an O vacancy plus F close to the interface between SiO2 and a polar face of GaN (1.4 Å into the amorphous SiO2 from interface 2, the N face, (000-1), of GaN against SiO2) was studied in HSE (remark: one site in one model; a metastable level; its depth differs with its charge; this method missed its lab check), where its Fermi level position above the GaN VBM where the stable charge state changes between 0 and -1 equals 2.92 eV.
an N vacancy plus F close to the interface between Si3N4 and a polar face of GaN (5.1 Å into the amorphous Si3N4 from interface 1, the Ga face, (0001), of GaN against Si3N4) was studied in HSE (remark: one site in one model; a metastable level; includes a wider rearrangement of the stack; this method missed its lab check), where its Fermi level position above the GaN VBM where the stable charge state changes between +1 and 0 equals 2.33 eV.